DFT results

With LDA (VWN), we obtain for RbBC in P63/mmc a mean density of states in a window of roughly ±0.2 eV centred on EF of 0.087 states/eV per atom.
With GGA-PBEsol, we obtain for ZnFe2MnN in P4/mmm ((110) in-plane biaxial strain of +1%) a mean density of states in a window of roughly ±0.2 eV centred on EF of 0.813 states/eV per atom, a spin polarization ratio near the Fermi energy of -12.95 %, a highest spin magnetic moment among all atomic sites of 1.404 Bohr magnetons, a strain energy of 2.519 meV atom⁻¹ and a ⟨σ∥⟩ (tension positive) of 4.043 GPa.